DFT results

Task: estimate the HSE06+D3(BJ) result for a Mo vacancy near the interface of h-BN on monolayer MoS2 (3.1 Å into monolayer MoS2 from interface 2, site bonded to 6 S) (remark: one site in one model; the carrier is trapped on other atoms nearby; not converged with the cell's size; a broken-symmetry spin state; this method missed its lab check).
Answer: vertical level above valence band of monolayer MoS2 (charge +1 to 0) 0.18 eV, reorganization energy in the final charge state, q = +1 → 0 0.08 eV, vertical level above valence band of monolayer MoS2 (charge 0 to +1) 0.07 eV, reorganization energy in the final charge state, q = 0 → +1 0.03 eV and mass-weighted structural difference between the equilibrium geometries in charge states +1 and 0 5.3 amu^½ Å